Calculated properties

Task: estimate the PBEsol result for Mo2Cr3C2 (C2/m) (+2.4% uniaxial strain along [100]) (remark: doubtful: the average over energy may be far from the value at the Fermi level itself, and can even change the other way).
Answer: D(E) averaged from about 0.2 eV below to about 0.2 eV above E_F 0.651 states/eV per atom

Task: estimate the r²SCAN result for LaMg5Ga2 (Immm).
Answer: D(E) averaged from about 0.2 eV below to about 0.2 eV above E_F 0.365 states/eV per atom

Task: estimate the PBEsol result for Sc2Ni3MnGe4 (P-4m2) (on the lattice of Y2Ni3MnGe4).
Answer: D(E) averaged from about 0.2 eV below to about 0.2 eV above E_F 0.621 states/eV per atom, spin polarization around the Fermi energy 9.85 % and largest local spin magnetic moment μ_spin 2.637 Bohr magnetons

Q: What does MS2 give for TaAlGe (Cmcm)?
A: The D(E) averaged from about 0.2 eV below to about 0.2 eV above E_F is 0.271 states/eV per atom.

Q: What does MVS give for Fe4PtNi (Cmmm) (-0.8% biaxial strain in the (001) plane)?
A: The D(E) averaged from about 0.2 eV below to about 0.2 eV above E_F is 0.840 states/eV per atom, the spin polarization around the Fermi energy is -68.40 % and the largest local spin magnetic moment μ_spin is 2.943 Bohr magnetons.

Q: What does rev-vdW-DF2 give for 1T-titanium diselenide (P-3m1) (+0.75% uniaxial strain along [1-100])?
A: The D(E) averaged from about 0.2 eV below to about 0.2 eV above E_F is 0.335 states/eV per atom, the mean magnitude of the group velocity on the Fermi surface is 3.683 10⁵ m/s, the total energy per atom referenced to zero strain is 0.290 meV per atom and the uniaxial stress (tension positive) is 0.749 GPa.

Q: What does r²SCAN give for Cu3Ga2Sn (Amm2)?
A: The D(E) averaged from about 0.2 eV below to about 0.2 eV above E_F is 0.357 states/eV per atom.

Q: What does PBEsol give for NiFe2Se4 (C2/m)?
A: The D(E) averaged from about 0.2 eV below to about 0.2 eV above E_F is 0.779 states/eV per atom, the spin polarization around the Fermi energy is 6.55 % and the largest local spin magnetic moment μ_spin is 0.702 Bohr magnetons.

Task: estimate the PBEsol result for Zr4PtCu (I422) (+2% biaxial strain in the (100) plane, other dimensions held).
Answer: D(E) averaged from about 0.2 eV below to about 0.2 eV above E_F 1.135 states/eV per atom, total energy per atom referenced to zero strain 12.68 meV per atom and ⟨σ_∥⟩ (tension positive) 5.208 GPa

Q: What does r²SCAN give for CSc2 (P-3m1)?
A: The D(E) averaged from about 0.2 eV below to about 0.2 eV above E_F is 0.769 states/eV per atom and the mean magnitude of the group velocity on the Fermi surface is 2.203 10⁵ m/s.

Task: estimate the LAK result for TiCo4Pt3 (I4/mmm) (at 9 GPa) (remark: doubtful).
Answer: D(E) averaged from about 0.2 eV below to about 0.2 eV above E_F 0.783 states/eV per atom, spin polarization around the Fermi energy -43.12 % and largest local spin magnetic moment μ_spin 1.961 Bohr magnetons

Task: estimate the SG4 result for PdNi2BiIn6 (Pm).
Answer: D(E) averaged from about 0.2 eV below to about 0.2 eV above E_F 0.430 states/eV per atom